Simulation summary

The reaction RuO4 → RuO4* (between the inhibitors) at a full inhibitor layer of octylphosphonic acid (bound by OctPO3H2 → PC8H18O3* + ½ H2; 5.4 per nm²), less one molecule per cell, on bare Cu(111) surface (1.48 nm² cell, gas at 10 Pa) was studied in transition-state theory on rev-vdW-DF2//r2SCAN+rVV10 (remark: not checked against measurements; from a constrained structure, not a true saddle; the inhibitors move aside, over an unknown barrier; the reference layer relaxed to a lower form; the top may be a constrained point on the way into the layer; with estimated vibrations), where its log10 of the forward rate constant from the adsorbed state (s⁻¹) at 250 °C equals 6.8.

Within rev-vdW-DF2//r2SCAN+rVV10, the reaction O-[C3H9Si]* + HfCl4 → O-HfCl3* + [C3H9Si]Cl at a full inhibitor layer of (dimethylamino)trimethylsilane (bound by SiMe3(NMe2) + H* → SiC3H9* + C2H7N; 3.1 per nm²) on surface-hydroxylated (-111)-oriented monoclinic HfO2 carrying 2.3 terminally bound and 2.3 bridged OH per nm² (1.31 nm² cell) (remark: not checked against measurements; a higher saddle may lie on the way) is found to have an apparent barrier (transition state vs. separated reactants) of 2.32 eV and an activation energy from the adsorbed state of 2.60 eV.

The reaction [C6H6N]* + HfCp2Me2 → Me* + [C6H6N]Hf(C5H5)2Me* (HfCp2Me2 = bis(cyclopentadienyl)dimethylhafnium) at a full inhibitor layer of aniline (bound by aniline → C6H6N* + ½ H2; 2.7 per nm²) on bare W(110) surface (1.48 nm² cell) was studied in optB88-vdW//r2SCAN+rVV10 (remark: not checked against measurements; from a constrained structure, not a true saddle; its electronic state is in doubt), where its activation energy from the adsorbed state equals 0.34 eV.

The reaction [CH3O3S]* + Ru(tmm)(CO)3 → [CH3O3S]Ru(tmm)(CO)2* + CO (Ru(tmm)(CO)3 = tricarbonyl(trimethylenemethane)ruthenium) at a full inhibitor layer of methanesulfonic acid (bound by MeSO3H → CH3SO3* + ½ H2; 5.6 per nm²), less one molecule per cell, on clean (100) surface of TiN (1.78 nm² cell, gas at 10 Pa) was studied in transition-state theory on optB88-vdW//r2SCAN+rVV10 (remark: not checked against measurements; from a constrained structure, not a true saddle; its electronic state is in doubt; with estimated vibrations), where its log10 of the net rate per site in s⁻¹ at 150 °C, ignoring competing reactions equals -14.6, its log10 of the net rate per site in s⁻¹ at 250 °C, ignoring competing reactions equals -12.2 and its log10 of the net rate per site in s⁻¹ at 350 °C, ignoring competing reactions equals -10.6.